Task: estimate the PBEsol result for trigonal ScInN₂ (space group No. 156).
Answer: elastic constant C33 157.3 GPa, elastic constant C44 48.94 GPa, Poisson's ratio (Hill average) 0.348, longitudinal speed of sound in a polycrystal 6.176 km/s, transverse speed of sound in a polycrystal 2.980 km/s and elastic Debye temperature 407.2 K

Task: estimate the PBEsol result for tetragonal SrZnAsF (space group No. 129).
Answer: elastic constant C33 79.63 GPa, elastic constant C44 32.90 GPa, Poisson's ratio (Hill average) 0.266, longitudinal speed of sound in a polycrystal 4.362 km/s, transverse speed of sound in a polycrystal 2.464 km/s and elastic Debye temperature 307.2 K